Computed values

When BeHgZnTe3 (#8) is calculated with r²SCAN, the mean distance from the Be site to its 4 nearest neighbours is 2.483 Å. When CdBe3Te4 (#8) is calculated with GGA-PBEsol, the mean distance from the Be site to its 4 nearest neighbours is 2.476 Å.